## the reaction Ni(iPr-dad)2* → Ni(iPr-dad)* + iPr-dad* on Al/Ni-terminated NiAl(110) precovered with 7.3 CH3 per nm², 1.64 nm² cell, iPr-dad: 1,4-diisopropyl-1,4-diazabutadiene
rev-vdW-DF2 results
breaking Ni-N bond distance at the TS: 2.69 Å
TS imaginary mode frequency with a frozen slab (absolute value): 87 1/cm
q$_{Bader}$(ads) at the TS: 0.38 e
E$_{ZPE}$(TS) − E$_{ZPE}$(IS): -0.05 eV